Simulation summary

Mn substituting for Ni at the Σ9 (221)[1-10] symmetric tilt grain boundary in CsCl-type NiAl, 1.35 solute atoms per nm² by DFT-PBEsol (remark: not checked against measurements; a lower structure may exist) => segregation energy from the same sort of site in bulk NiAl (negative if bound) (most stable site) -0.38 eV